DFT results

- Ge, Cr_i defect, at the measured lattice, charge +1, spin 5/2, about Td symmetry, nucleus: Cr with 10 Ge at 2.57 to 2.86 Å, part of the defect and with the most spin: PBEsol on HSE06 geometries (remark: transition-metal guests' couplings missed their lab check; the orbital term is left out, and may be large) isotropic ⁵³Cr hyperfine coupling a 15.3 MHz, axial ⁵³Cr hyperfine coupling b (A∥ = a + 2b) 0.00 MHz